Simulation summary

1. BaAu11 in I41/amd: r2SCAN shortest Au–Au bond length 2.74 angstrom, closest Ba–Au contact distance 3.57 angstrom
2. RbNa2I3 in Immm: r²SCAN+rVV10 ΔE(VB1–VB2) 0.03 eV
3. CaAu2Al in R-3m: r2SCAN reflectance at a wavelength of 450 nm 46 %, reflectance at a wavelength of 550 nm 65 %, reflectance at a wavelength of 633 nm 70 %, reflectance at a wavelength of 650 nm 71 %
4. CsCuTiSe3 in P21/m: r²SCAN+rVV10 shifted to the HSE06 gap RI at 589 nm (vibration direction 10° from a) 2.80, b-axis refractive index at 589 nm 3.49, index of refraction at 589 nm for light polarized 17° from the c-axis 3.63